DFT results

* Si$_{0.5}$Ge$_{0.5}$(100) with Si–OH and Ge–H on every dimer, alternating sides along the dimer row, O atom (bonded to 2 Si of the surface; one of 3 alike) of reacted O3 (split into 3 × O (on Si)), surface coverage 0.82 nm⁻²: r2SCAN ΔSCF on r2SCAN+rVV10 geometries (remark: not checked against measurements; one random arrangement of the alloy; other products may be lower) O 1s binding energy minus that of O bonded to O in gaseous O$_3$ -6.26 eV, O 1s initial-state shift vs O bound to O in gaseous O$_3$ -3.36 eV, final-state relaxation contribution to the O 1s chemical shift referenced to O bonded to O in the free O$_3$ molecule -2.90 eV
* m-phase HfO$_2$(001) on an amorphous SiO$_2$ layer, O atom (bonded to 2 Hf at 1.93 to 1.96 Å with an angle of 121°; 5.2 Å from the defect's centre; 0.3 Å into the monoclinic HfO2 from the interface) at interstitial H (charge -1; 1.3 Å into the amorphous SiO2 from the interface) in a stack: r2SCAN ΔSCF on HSE06 geometries (remark: atoms' shifts narrowly missed their lab check; one small model of the interface) ΔE$_B$(O 1s) relative to the same atom in the defect-free system -0.18 eV